Calculated properties

DFT-PBEsol run on PbMnCl2I2, sheet, +1.2% biaxial strain in its plane finished: ionization potential (IP) = 5.91 eV
DFT-HSE06 run on GST-124, two-dimensional structure, uniaxially strained by +2% along a shortest lattice vector (remark: doubtful: the step to a band edge, which was taken from another method's bands, may not hold here) finished: ionization potential (IP) = 4.76 eV
HSE06@PBE run on SnBiInTe4, sheet (remark: doubtful) finished: ionization potential (IP) = 5.03 eV
DFT-PBEsol run on Al3P2N, sheet finished: ionization potential (IP) = 4.82 eV
DFT-PBEsol run on zirconium chloronitride, two-dimensional structure finished: ionization potential (IP) = 6.65 eV
DFT-HSE06 run on ordered W0.5Mo0.5S2, two-dimensional structure, in-plane εxx = εyy = +0.75% finished: ionization potential (IP) = 6.33 eV
DFT-HSE06 run on ordered W0.5Mo0.5Se2, two-dimensional structure, in-plane εxx = εyy = -0.5% finished: ionization potential (IP) = 5.58 eV
HSE06@PBE run on In3GaSe3S, sheet (remark: doubtful) finished: ionization potential (IP) = 6.36 eV
DFT-PBEsol run on ordered In0.5Ga0.5Se, two-dimensional structure (remark: doubtful) finished: ionization potential (IP) = 6.07 eV
DFT-r2SCAN run on cadmium(II) selenide, two-dimensional structure (remark: doubtful) finished: ionization potential (IP) = 6.12 eV
DFT-PBE run on Al1 In1 O3, two-dimensional structure, lattice parameters set to GaAlO3 values (remark: doubtful) finished: ionization potential (IP) = 8.52 eV
DFT (LDA) run on BiSbS3, sheet (remark: doubtful) finished: ionization potential (IP) = 6.18 eV